Calculations on substitutional F on the C site next to antisite C on the Si sublattice (FC–CSi) in 4H-SiC (4H polytype, charge +2, spin 1/2, on the hexagonal site of Si and the quasi-cubic site of C, about Cs symmetry, nucleus: F with 2 Si at 1.89 Å, part of the defect, 2.7 Å from the atom with the most spin) with HSE06 hybrid DFT (remark: in a test radical the isotropic part was over 25% off the all-electron value) yield a ¹⁹F isotropic hyperfine interaction A_iso of 456 MHz and a ¹⁹F dipolar hyperfine coupling T (A∥ = A_iso + 2T) of 7.23 MHz.
Calculations on substitutional Ga on the Al site next to substitutional F on the O site (GaAl–FO) in α-Al2O3 (space group R-3c, no. 167) (charge 0, spin 1/2, about C1 symmetry, nucleus: F with 3 Al at 1.80 to 2.10 Å, part of the defect, 2.29 Å from the atom with the most spin) with r2SCAN on HSE06 geometries (remark: this charge is never the stable one; in a test radical the isotropic part was over 25% off the all-electron value) yield a ¹⁹F isotropic hyperfine interaction A_iso of 1311 MHz and a ¹⁹F dipolar hyperfine coupling T (A∥ = A_iso + 2T) of 107 MHz.
Calculations on substitutional La on the Hf site next to substitutional F on the O site (LaHf–FO) in polar orthorhombic HfO2 (space group Pca2_1, no. 29) (charge -1, spin 1/2, on the O site with 3 Hf at a mean 2.10 Å, about C1 symmetry, nucleus: F with 2 Hf at 2.15 to 2.17 Å and 1 La at 2.47 Å, part of the defect, 2.15 Å from the atom with the most spin) with PBEsol on HSE06 geometries (remark: this charge is never the stable one; the electron may be partly the host's own; in a test radical the isotropic part was over 25% off the all-electron value) yield a ¹⁹F isotropic hyperfine interaction A_iso of -2.24 MHz and a ¹⁹F dipolar hyperfine coupling T (A∥ = A_iso + 2T) of 3.44 MHz.